compound  system  theory  remark  d$_{min}$(N–H) [Å]  N-H bond length (max) [Å]  bonded N–Ga distance [Å]  length of the hydrogen bond donated to nitrogen, measured between H and the acceptor [Å]  length of the hydrogen bond donated to oxygen, measured between H and the acceptor [Å]
(10-10)-oriented GaN whose outermost Ga atoms each carry one NH$_2$ and whose outermost N atoms each carry one H  surface N atom (bonded to 3 H and Ga; donating an H bond to N, donating an H bond to O; 0.1 Å above the adsorbate-free surface's top heavy atom) beside reacted acetic acid (split into C2H3O2 (with no bond to the surface) and H (on N)), coverage = 1.01/nm2  r²SCAN+rVV10  other products may be lower  1.02  1.06  1.97  1.81  1.67